Simulation summary

Compound  Symmetry  Method  Result
Sc4SiCBi  Cmcm  r2SCAN  states at the Fermi level per eV per atom of its element (Sc 3d) 1.10; states at the Fermi level per eV per atom of its element (Si 3p) 0.094; states at the Fermi level per eV per atom of its element (C 2p) 0.044; states at the Fermi level per eV per atom of its element (Bi 6s) 0.007; states at the Fermi level per eV per atom of its element (Bi 6p) 0.046
Zn3MnLa2Ge4  P-4m2  r2SCAN  states at the Fermi level per eV per atom of its element (La 5d) 0.72; states at the Fermi level per eV per atom of its element (La 4f) 0.12; states at the Fermi level per eV per atom of its element (Mn 3d) 0.76; states at the Fermi level per eV per atom of its element (Zn 3d) 0.010; states at the Fermi level per eV per atom of its element (Ge 4s) 0.032; states at the Fermi level per eV per atom of its element (Ge 4p) 0.15
Ir2MgSi2  P4/nmm  r2SCAN  states at the Fermi level per eV per atom of its element (Ir 5d) 0.25; states at the Fermi level per eV per atom of its element (Si 3p) 0.23
Fe3Y2Si5  P4/mnc  r2SCAN  states at the Fermi level per eV per atom of its element (Y 4d) 0.22; states at the Fermi level per eV per atom of its element (Fe 3d) 0.51; states at the Fermi level per eV per atom of its element (Si 3p) 0.095
Mg4CuO5  I4/mmm  r²SCAN+U  states at the Fermi level per eV per atom of its element (Cu 3d) 0.36; states at the Fermi level per eV per atom of its element (O 2p) 0.040
Au5Sb  Cmmm  r2SCAN  states at the Fermi level per eV per atom of its element (Au 5d) 0.095; states at the Fermi level per eV per atom of its element (Sb 5s) 0.055; states at the Fermi level per eV per atom of its element (Sb 5p) 0.56
Pb2CdPtO6  Cmmm  r2SCAN  states at the Fermi level per eV per atom of its element (Pb 6s) 0.033; states at the Fermi level per eV per atom of its element (Pb 6p) 0.003; states at the Fermi level per eV per atom of its element (Cd 4d) 0.003; states at the Fermi level per eV per atom of its element (Pt 5d) 0.61; states at the Fermi level per eV per atom of its element (O 2p) 0.055
Co9FeTa2  P4/mmm  r2SCAN  states at the Fermi level per eV per atom of its element (Ta 5d) 0.13; states at the Fermi level per eV per atom of its element (Fe 3d) 0.25; states at the Fermi level per eV per atom of its element (Co 3d) 0.49